First-principles data

Q: What does r2SCAN give for scheelite-type ScVO4 (I41/a)?
A: The highest polar longitudinal frequency is 914 cm-1.

Task: estimate the r2SCAN result for double perovskite Ca2INaO6 (at 300 K).
Answer: lattice thermal conductivity (a) 2.7 W/(m K), lattice thermal conductivity (b) 2.8 W/(m K) and lattice thermal conductivity (c) 2.4 W/(m K)